Crystal; Space group; Case; Method; Remark; Activation energy for Hf-vacancy-mediated diffusion at equilibrium under Hf-rich conditions, referenced to the most stable site [eV]; Activation energy for N-vacancy-mediated diffusion at equilibrium under Hf-rich conditions, referenced to the most stable site [eV]; Activation energy for Hf-vacancy-mediated diffusion at equilibrium under N-rich conditions, referenced to the most stable site [eV]; Activation energy for N-vacancy-mediated diffusion at equilibrium under N-rich conditions, referenced to the most stable site [eV]
HfN; No. 225; Pt impurity, chemical-potential range limited by precipitation of the pure elements or by vacancies forming spontaneously, without other compounds as competing phases; PBEsol on r2SCAN geometries; the same calculation in r2SCAN missed its lab check; 6.79; 3.42; 2.96; 7.17